## Ag1 La1 Sb2 (100) [P4/nmm], 8.8 Å slab
DFT-PBEsol results
remark: doubtful
electronic DOS in a window of about ±0.2 eV centered on the Fermi energy: 0.353 states/eV per atom

## Al1 Co2 Si2 (10$\bar{1}$0) [P$\bar{3}$m1], 10.2 Å slab
DFT-PBE results
work function φ: 4.72 eV

## BiNbC2 [R3m], sheet, 1 layer
PBE+D3(BJ) results
remark: doubtful
E$_{vac}$ − E$_{CBM}$: 4.88 eV

## beta-V2O5 [P21/m], sheet, 2 layers
rev-vdW-DF2 results
CBM effective mass: 0.68 m_0

## zinc tin nitride (100) [Pca2$_{1}$], 5.9 Å slab
DFT-r2SCAN results
remark: doubtful: it includes the strain energy of another functional's geometry
surface energy: 1.22 J m-2

## MnP-type platinum monogermanide (001) [Pnma], 15.2 Å slab
DFT-PBEsol results
work function φ: 4.66 eV

## zinc-blende indium arsenide [F$\bar{4}$3m], indium-site lead, on 1 of 16 sublattice sites
PET-OMAD-S+D3(BJ) (machine-learned potential) results
substitution energy E$_{sub}$: 1.06 eV

## stishovite (SiO2) [P42/mnm], (101) surface, 6.8 Å film
DFT-PBEsol results
average nearest-neighbour interatomic distance: 1.665 angstrom
separation of the film's two opposite outermost atomic planes: 6.284 angstrom
closest atom–atom distance: 1.627 angstrom

## Br1 Fe2 P1 [P4mm], nanosheet, 4L
rev-vdW-DF2 results
remark: doubtful
work function φ: 4.63 eV

## Pb2 S1 Se1 [P4/mmm]
DFT-PBE results
remark: doubtful: the cell and its end members may not have kept one structure
mixing energy relative to PbS and PbSe in the Fm$\bar{3}$m structure: 12.82 meV atom⁻¹

## disilicon dinitride oxide [Cmc2$_{1}$], silicon-site bismuth, 12.5% Bi-doped
DFT-PBE results
calculated largest energy gap near the Fermi level: 3.280 eV
calculated electronic gap between occupied and empty levels: 0.254 eV

## Au3 In1 O2 (0001) [R$\bar{3}$m], 6.8 Å slab
DFT-PBEsol results
average nearest-neighbour interatomic distance: 2.070 angstrom
separation of the film's two opposite outermost atomic planes: 4.653 angstrom
closest atom–atom distance: 2.014 angstrom